First-principles data

TiCu2P2 (space group P-3m1); r2SCAN; electrons per atom (filled shells, Ti 3d) 2.9; band centre from the Fermi level (filled shells, Ti 3d) -2.91 eV; electrons per atom (filled shells, Cu 3d) 9.7; band centre from the Fermi level (filled shells, Cu 3d) -3.94 eV; electrons per atom (filled shells, P 3p) 4.2; band centre from the Fermi level (filled shells, P 3p) -4.48 eV
C11H14N2O4 (space group P-1); r2SCAN+rVV10; electrons per atom (filled shells, C 2p) 2.8; band centre from the valence band top (filled shells, C 2p) -4.74 eV; electrons per atom (filled shells, H 1s) 0.6; band centre from the valence band top (filled shells, H 1s) -4.99 eV; electrons per atom (filled shells, O 2p) 4.5; band centre from the valence band top (filled shells, O 2p) -4.52 eV
TlCmTe2 (space group R-3m); r2SCAN+rVV10; electrons per atom (filled shells, Te 5s) 1.7; band centre from the valence band top (filled shells, Te 5s) -10.99 eV; electrons per atom (filled shells, Te 5p) 4.4; band centre from the valence band top (filled shells, Te 5p) -2.46 eV
C4H3AgN2O (space group P21/c); r2SCAN+rVV10; electrons per atom (filled shells, N 2p) 3.5; band centre from the valence band top (filled shells, N 2p) -4.81 eV; electrons per atom (filled shells, H 1s) 0.6; band centre from the valence band top (filled shells, H 1s) -6.50 eV
AgPd2Y8 (space group C2/m); r2SCAN; electrons per atom (filled shells, Y 4d) 2.0; band centre from the Fermi level (filled shells, Y 4d) -1.27 eV; electrons per atom (filled shells, Pd 4d) 9.2; band centre from the Fermi level (filled shells, Pd 4d) -3.42 eV; electrons per atom (filled shells, Ag 4d) 9.7; band centre from the Fermi level (filled shells, Ag 4d) -5.15 eV
Cu2CeLaO2Te2 (space group P4mm); r2SCAN; electrons per atom (filled shells, La 5d) 1.3; band centre from the valence band top (filled shells, La 5d) -4.76 eV; electrons per atom (filled shells, La 4f) 0.2; band centre from the valence band top (filled shells, La 4f) -3.77 eV; electrons per atom (filled shells, Ce 5d) 1.3; band centre from the valence band top (filled shells, Ce 5d) -4.66 eV
TaSiAs (space group P4/nmm); r2SCAN; electrons per atom (filled shells, Ta 5d) 4.2; band centre from the Fermi level (filled shells, Ta 5d) -3.31 eV; electrons per atom (filled shells, Si 3p) 2.8; band centre from the Fermi level (filled shells, Si 3p) -4.81 eV; electrons per atom (filled shells, As 4s) 1.6; band centre from the Fermi level (filled shells, As 4s) -11.63 eV
Al2PtPd2IrTi2 (space group P-4m2); r2SCAN; electrons per atom (filled shells, Pt 5d) 9.0; band centre from the Fermi level (filled shells, Pt 5d) -4.35 eV; electrons per atom (filled shells, Al 3p) 2.4; band centre from the Fermi level (filled shells, Al 3p) -4.07 eV
C24H30N4NiO2 (space group P-1); r2SCAN+rVV10; electrons per atom (filled shells, C 2p) 2.8; band centre from the valence band top (filled shells, C 2p) -5.69 eV; electrons per atom (filled shells, O 2p) 4.7; band centre from the valence band top (filled shells, O 2p) -5.19 eV
Zn5NiTi4 (space group P4/mmm); r2SCAN; electrons per atom (filled shells, Ti 3d) 3.2; band centre from the Fermi level (filled shells, Ti 3d) -1.50 eV; electrons per atom (filled shells, Ni 3d) 9.1; band centre from the Fermi level (filled shells, Ni 3d) -1.78 eV; electrons per atom (filled shells, Zn 3d) 9.9; band centre from the Fermi level (filled shells, Zn 3d) -7.28 eV
Al3Cu2PdZrSc2 (space group Amm2); r2SCAN; electrons per atom (filled shells, Sc 3d) 1.8; band centre from the Fermi level (filled shells, Sc 3d) -1.67 eV; electrons per atom (filled shells, Zr 4d) 3.2; band centre from the Fermi level (filled shells, Zr 4d) -1.72 eV; electrons per atom (filled shells, Pd 4d) 9.2; band centre from the Fermi level (filled shells, Pd 4d) -4.05 eV
CoLaSb3 (space group Pbcm); r2SCAN; electrons per atom (filled shells, Sb 5s) 1.6; band centre from the Fermi level (filled shells, Sb 5s) -9.42 eV; electrons per atom (filled shells, Sb 5p) 3.4; band centre from the Fermi level (filled shells, Sb 5p) -3.02 eV
Y2HfAl9 (space group P4/mmm); r2SCAN; electrons per atom (filled shells, Y 4d) 2.7; band centre from the Fermi level (filled shells, Y 4d) -2.56 eV; electrons per atom (filled shells, Hf 5d) 3.5; band centre from the Fermi level (filled shells, Hf 5d) -2.76 eV; electrons per atom (filled shells, Al 3p) 2.0; band centre from the Fermi level (filled shells, Al 3p) -3.56 eV
Ga2Ni9Cr (space group P4/mmm); r2SCAN; electrons per atom (filled shells, Ga 4p) 2.5; band centre from the Fermi level (filled shells, Ga 4p) -4.41 eV
FeTi2Sb (space group P21/m); r2SCAN; electrons per atom (filled shells, Ti 3d) 3.0; band centre from the Fermi level (filled shells, Ti 3d) -1.73 eV; electrons per atom (filled shells, Fe 3d) 6.8; band centre from the Fermi level (filled shells, Fe 3d) -2.39 eV; electrons per atom (filled shells, Sb 5s) 1.5; band centre from the Fermi level (filled shells, Sb 5s) -10.75 eV
SnNi6Mg (space group P-6m2); r2SCAN; electrons per atom (filled shells, Ni 3d) 8.9; band centre from the Fermi level (filled shells, Ni 3d) -1.81 eV; electrons per atom (filled shells, Sn 5s) 1.4; band centre from the Fermi level (filled shells, Sn 5s) -8.69 eV; electrons per atom (filled shells, Sn 5p) 3.2; band centre from the Fermi level (filled shells, Sn 5p) -4.49 eV
inverse spinel Fe2NiO4 (space group Imma); r2SCAN+U; electrons per atom (filled shells, Ni 3d) 8.2; band centre from the valence band top (filled shells, Ni 3d) -2.71 eV; electrons per atom (filled shells, Fe 3d) 5.7; band centre from the valence band top (filled shells, Fe 3d) -5.90 eV; electrons per atom (filled shells, O 2p) 5.2; band centre from the valence band top (filled shells, O 2p) -3.47 eV
ZnY2O4 (space group Fd-3m); r2SCAN; electrons per atom (filled shells, Y 4d) 1.2; band centre from the valence band top (filled shells, Y 4d) -1.86 eV; electrons per atom (filled shells, Zn 3d) 10; band centre from the valence band top (filled shells, Zn 3d) -4.16 eV; electrons per atom (filled shells, O 2p) 5.0; band centre from the valence band top (filled shells, O 2p) -1.35 eV
SrBi2O4 (space group I41); r2SCAN; electrons per atom (filled shells, Bi 6s) 1.6; band centre from the valence band top (filled shells, Bi 6s) -8.37 eV; electrons per atom (filled shells, Bi 6p) 1.5; band centre from the valence band top (filled shells, Bi 6p) -3.43 eV; electrons per atom (filled shells, O 2p) 5.1; band centre from the valence band top (filled shells, O 2p) -2.28 eV
GaFeNd3Se7 (space group P63); r2SCAN; electrons per atom (filled shells, Nd 5d) 1.8; electrons per atom (filled shells, Fe 3d) 6.4; band centre from the valence band top (filled shells, Fe 3d) -3.20 eV; electrons per atom (filled shells, Ga 4s) 1.0; band centre from the valence band top (filled shells, Ga 4s) -7.87 eV; electrons per atom (filled shells, Ga 4p) 1.7
Hf5Co4In (space group P4/mmm); r2SCAN; electrons per atom (filled shells, In 5p) 2.4; band centre from the Fermi level (filled shells, In 5p) -3.04 eV
La2AuAlSe5 (space group Cmc21); r2SCAN+rVV10; electrons per atom (filled shells, La 5d) 1.8; electrons per atom (filled shells, La 4f) 0.2; band centre from the valence band top (filled shells, La 4f) -1.58 eV; electrons per atom (filled shells, Au 5d) 9.6; band centre from the valence band top (filled shells, Au 5d) -3.67 eV; electrons per atom (filled shells, Al 3p) 1.7
Ac3YRb4Se8 (space group R-3m); r2SCAN+rVV10; electrons per atom (filled shells, Rb 4p) 6.0; band centre from the valence band top (filled shells, Rb 4p) -10.07 eV; electrons per atom (filled shells, Y 4d) 1.6; electrons per atom (filled shells, Ac 6d) 1.8; electrons per atom (filled shells, Ac 5f) 0.5; band centre from the valence band top (filled shells, Ac 5f) -1.90 eV
Ti2MnRh (space group Fm-3m); r2SCAN; electrons per atom (filled shells, Ti 3d) 2.8; band centre from the Fermi level (filled shells, Ti 3d) -2.47 eV; electrons per atom (filled shells, Mn 3d) 6.1; band centre from the Fermi level (filled shells, Mn 3d) -1.53 eV; electrons per atom (filled shells, Rh 4d) 8.2; band centre from the Fermi level (filled shells, Rh 4d) -3.99 eV
Cs3RbK2H6 (space group C2/m); r2SCAN+rVV10; electrons per atom (filled shells, H 1s) 1.6; band centre from the valence band top (filled shells, H 1s) -0.63 eV
K2Ni2ZrS4 (space group P-1); r2SCAN; electrons per atom (filled shells, K 3p) 6.0; band centre from the valence band top (filled shells, K 3p) -14.84 eV; electrons per atom (filled shells, Ni 3d) 8.7; band centre from the valence band top (filled shells, Ni 3d) -2.10 eV; electrons per atom (filled shells, Zr 4d) 2.7; electrons per atom (filled shells, S 3p) 4.9
NbNaRb2OF5 (space group I4mm); r2SCAN; electrons per atom (filled shells, F 2p) 5.7; band centre from the valence band top (filled shells, F 2p) -6.41 eV
WTi2Mg (space group P4/mmm); r2SCAN; electrons per atom (filled shells, Ti 3d) 3.0; band centre from the Fermi level (filled shells, Ti 3d) -1.48 eV; electrons per atom (filled shells, W 5d) 5.3; band centre from the Fermi level (filled shells, W 5d) -1.90 eV
C13H16S5 (space group P21); r2SCAN+rVV10; electrons per atom (filled shells, C 2p) 3.1; electrons per atom (filled shells, H 1s) 0.7; band centre from the valence band top (filled shells, H 1s) -5.27 eV; electrons per atom (filled shells, S 3p) 4.0; band centre from the valence band top (filled shells, S 3p) -3.41 eV
GaAu5Eu (space group I-4m2); r2SCAN; electrons per atom (filled shells, Ga 4s) 1.4; band centre from the Fermi level (filled shells, Ga 4s) -6.63 eV; electrons per atom (filled shells, Ga 4p) 2.3; band centre from the Fermi level (filled shells, Ga 4p) -4.05 eV
AgPd3Y2Ge4 (space group P-4m2); r2SCAN; electrons per atom (filled shells, Ge 4s) 1.4; band centre from the Fermi level (filled shells, Ge 4s) -9.00 eV; electrons per atom (filled shells, Ge 4p) 3.0; band centre from the Fermi level (filled shells, Ge 4p) -3.37 eV
Ga3CoY (space group Pnma); r2SCAN; electrons per atom (filled shells, Ga 4p) 2.2; band centre from the Fermi level (filled shells, Ga 4p) -3.35 eV